DFT results

## monoclinic HfO2, carbon–lanthanum complex (C(O)–La(Hf)), 4-fold Hf-coordinated O site, mean distance 2.20 Å, total magnetic moment 1 μB for q = 0 and 0 μB for q = -1
HSE06 results
remark: the host also self-traps holes; such energies were too low in their lab check
photon energy of vertical emission on hole capture at charge -1, if radiative: 2.09 eV
vertical valence-band-to-defect transition energy, initial charge 0: 4.36 eV

## sapphire (Al2O3), rhenium on the aluminum site (Re(Al)), total magnetic moment 2 μB for q = +2 and 3 μB for q = +1
r2SCAN results
remark: such energies were too low in their lab check
Eem^vert (e⁻ capture, initial q = +2): 4.73 eV
vertical photoionization energy for electron emission from charge state +1: 6.81 eV
photon energy of vertical emission on hole capture at charge +1, if radiative: 0.34 eV
vertical valence-band-to-defect transition energy, initial charge +2: 2.42 eV

## β-Ga2O3 (space group C2/m), N on O's site next to a vacancy of Ga, on the Ga site with 4 O neighbours at a mean 1.84 Å and the O site with 3 Ga neighbours at a mean 1.91 Å, net spin 1 μB at charge +3 and 0 μB at charge +2, in a metastable form at charge +2
DD-r²SCAN results
remark: one charge is never the lowest (negative U); the same atoms are lower as another defect; it has rearranged away from the named sites; the host also self-traps holes; such values missed their lab check
photon energy of vertical emission on hole capture at charge +2, if radiative: 0.60 eV
vertical valence-band-to-defect transition energy, initial charge +3: 4.73 eV

## wurtzite GaN (space group P63mc, #186), lithium–beryllium complex (Li(Ga)–Be(i)), total magnetic moment 1 μB for q = +1 and 0 μB for q = 0
r2SCAN results
remark: it has rearranged away from the named sites; the same atoms are lower as another defect; one charge would lose its carrier to a band; depends on the cell's size; such energies were too low in their lab check
Eem^vert (e⁻ capture, initial q = +1): 2.23 eV
vertical valence-band-to-defect transition energy, initial charge +1: 0.14 eV

## alpha-quartz SiO2 (space group P3221), Ga on Si's site next to Zr on Si's site, net spin 2 μB at charge +1 and 1 μB at charge 0, in a metastable form at charge +1
DD-r²SCAN results
remark: the same atoms are lower as another defect; such values missed their lab check
Eem^vert (e⁻ capture, initial q = +1): 7.12 eV
vertical photoionization energy for electron emission from charge state 0: 10.22 eV
photon energy of vertical emission on hole capture at charge 0, if radiative: 0.36 eV
vertical valence-band-to-defect transition energy, initial charge +1: 3.46 eV